Calculated properties

We ran r2SCAN on Fe impurity in Ta2N (P-31m, No. 162) (Δμi ≤ 0 and vacancy E_f ≥ 0 as the only bounds on the rich limits, no limits from other compounds) (remark: this method missed its lab check) and found that its activation energy for Ta-vacancy-mediated diffusion at equilibrium under Ta-rich conditions, referenced to the most stable site is 5.52 eV and its activation energy for Ta-vacancy-mediated diffusion at equilibrium under N-rich conditions, referenced to the most stable site is 3.97 eV. We ran r2SCAN on Ca impurity in TaN (P-6m2, No. 187) (Δμi ≤ 0 and vacancy E_f ≥ 0 as the only bounds on the rich limits, no limits from other compounds) (remark: this method missed its lab check; a structure wasn't relaxed in its final electronic state; this route is in doubt) and found that its activation energy for Ta-vacancy-mediated diffusion at equilibrium under Ta-rich conditions, referenced to the most stable site is 6.66 eV and its activation energy for Ta-vacancy-mediated diffusion at equilibrium under N-rich conditions, referenced to the most stable site is 4.00 eV.